Task: estimate the r2SCAN+D3(BJ) result for the point defect P_Se in SnSSe in P2/m, #10 (1 out of 8).
Answer: ΔE_sub 2.0 eV

Q: What does rev-vdW-DF2 give for SnCdIBr3 in Cm, #8?
A: The theoretical VBM–CBM gap is 2.0 eV.

Q: What does PW91 give for NbTiGe2Si2 in C2, #5?
A: The density of states within about 0.4 eV of the Fermi energy is 0.308 states/eV per atom.

Task: estimate the DFT-r2SCAN result for Zr2TaTiSi8 in C222.
Answer: density of states within about 0.4 eV of the Fermi energy 0.239 states/eV per atom

Task: estimate the MACE-MPA-0 (machine-learned potential) result for Zn2CdMgO4 in P3m1, #156.
Answer: lowest zone-center optical phonon frequency (negative if imaginary) 48.75 cm⁻¹

Q: What does DFT-PBEsol give for a neutral Al vacancy in YPdAl in P31m (27-atom cell)?
A: The density of states within about 0.4 eV of the Fermi energy is 0.665 states/eV per atom.

Q: What does PBEsol+D3(BJ) give for a neutral Ge-on-Zn antisite in Cu2ZnGeTe4 in I-4 (under +0.8% of biaxial strain in the (001) plane, 40-atom cell) (remark: doubtful: the moment doesn't fit the electron count, so bands are partly filled on this k-mesh)?
A: The total spin moment ms of the cell is 0.557 μB and the maximum site-projected spin moment is 0.042 μB.

Task: estimate the DFT-PBEsol result for Cu3Zn2Pd in P-3m1.
Answer: crystallographic density Dx 9.387 g/cm³, average nearest-neighbor distance 2.471 Å, cell length a 4.129 Å, c lattice constant 5.125 Å, mean separation ⟨d⟩ between zinc and its 8 closest neighbors 2.527 Å and mean separation ⟨d⟩ between palladium and its 8 closest neighbors 2.600 Å

Task: estimate the HSE06@PBE result for a neutral W-on-S antisite in a sheet of WS2 (36-atom cell).
Answer: theoretical highest occupied to lowest unoccupied eigenvalue gap 1.162 eV, total spin moment ms of the cell 2 μB and maximum site-projected spin moment 1.230 μB

Q: What does GFN1-xTB (tight binding) give for Si4Ge3C in P-43m, #215?
A: The bulk modulus B is 100 GPa.

Task: estimate the PET-OMat-S (machine-learned potential) result for the (11-20) surface of RuIrSi4 in R-3m (3.8 Å film).
Answer: surface formation energy 1.2 J m-2

Q: What does DFT-PBE give for magnesium metagermanate ilmenite(11-20) (t_film = 7.4 Å)?
A: The EA is 4.2 eV.

Q: What does DFT-PBEsol give for AlInO3 in R3m, #160?
A: The electron band mass is 0.26 m0.

Q: What does DFT-PBEsol give for Zn2Mg2STe3(0 1 0) in Cm, #8 (t_film = 4.3 Å)?
A: The EA is 3.1 eV.

Task: estimate the revTPSS result for Re8Ti3Zr in P3m1, #156 (remark: doubtful: it includes the strain energy of another functional's geometry).
Answer: ΔEf -0.2 eV atom⁻¹

Q: What does PBE+D3(BJ) give for a freestanding sheet of MoWO4 in Cm, #8 (1 layer thick)?
A: The ΔEf is -1.8 eV atom⁻¹.

Q: What does MACE-MPA-0 (machine-learned potential) give for the point defect V_Zr⁰ in HZO in Cmmm, #65 (24-atom host supercell, chemical potentials taken from the elemental phases)?
A: The E_f is 15.9 eV.

Task: estimate the PBE+U result for the point defect N_O (next to 2 Si) in TiSi2O6 in C222, #21 (4.17% N-doped).
Answer: total spin moment ms of the cell 1 μB and maximum site-projected spin moment 0.810 μB

Q: What does DFT-PBEsol give for Sr2BaO3(10-10) in P-3m1, #164 (t_film = 6.4 Å)?
A: The EA is 1.1 eV.

Q: What does PBE+D3 give for the point defect Mg_Al in AlGaN2 in Pmc21, #26 (1 out of 8) (remark: doubtful: the moment doesn't fit the electron count, so bands are partly filled on this k-mesh)?
A: The total spin moment ms of the cell is 0.595 μB and the maximum site-projected spin moment is 0.063 μB.

Task: estimate the DFT-r2SCAN result for CuNiO4(1 1 0) in Imma, #74 (t_film = 4.0 Å).
Answer: net spin moment 0.2 μ_B/atom

Task: estimate the DFT (LDA) result for Ni3Fe2 in Immm, #71.
Answer: net spin moment 1.4 μ_B/atom
When Fe0.4Ni0.6 (alloy, Fm-3m) is measured, the saturation moment per atom is 1.45 μB.

Q: What does DFT-PBE give for the (100) surface of YTaO4 in P21 (10.3 Å film)?
A: The EA is 3.6 eV.

Task: estimate the PET-MAD-S 1.6 (machine-learned potential) result for the (10-11) surface of hexagonal-diamond Ge in P63/mmc (10.7 Å film, hydrogen-capped).
Answer: surface energy referenced to the bulk and molecular H2 0.433 J m-2

Task: estimate the MACE-MPA-0+D3(BJ) (machine-learned potential) result for Pd substituting for Ti (6-fold site) in HfTiO4 in Cm (1 in 8).
Answer: ΔE_sub 9.1 eV

Q: What does DFT-r2SCAN give for the (11-20) surface of In2NP in P3m1 (5.8 Å film)?
A: The ionization energy is 5.3 eV.

Q: What does PBE+D3(BJ) give for a sheet of In6Te3Se2S in Cm (2 layers)?
A: The energy of cleavage is 0.5 J m-2.

Q: What does DFT-PBEsol give for L12 In3Sc(1 1 1) (t_film = 10.3 Å)?
A: The vacuum work function is 4.1 eV.

Task: estimate the PBEsol+D3(BJ) result for Zn3HgS4(0 1 0) in Cm, #8 (t_film = 5.9 Å).
Answer: ionization energy 5.9 eV

Q: What does TPSS give for the point defect I_Te in CdI2-type titanium ditelluride (1 out of 18) (remark: doubtful: it includes the strain energy of another functional's geometry)?
A: The ΔE_sub is 0.0 eV.

Task: estimate the r2SCAN+D3(BJ) result for P substituting for Se (next to 3 W) in NbWSe4 in P-6m2 (1 in 16).
Answer: density of states within about 0.4 eV of the Fermi energy 0.475 states/eV per atom

Q: What does rev-vdW-DF2 give for a slab cut parallel to the (100) plane of germanium telluride (t ≈ 12 Å, outermost Ge atoms replaced with Sn)?
A: The average nearest-neighbor distance is 2.916 Å, the geometric thickness (center to center of the outermost atoms) is 9.173 Å and the first-neighbor distance from a substitutional site to the film's host atoms is 2.964 Å.